Computed values

MoHfN2 [P-6m2] by GGA-PBEsol => electronic DOS in a window of about ±0.4 eV centered on the Fermi energy 0.440 states/eV per atom